First-principles data

At the HSE06 level, Ga2BiSbO8 (Cmmm, #65) shows a calculated direct band gap of 1.632 eV.

At the SG4 level, Ni3In2Au (P6/mmm, #191) shows a density of states N(E) averaged over approximately EF ± 0.2 eV of 0.804 states/eV per atom.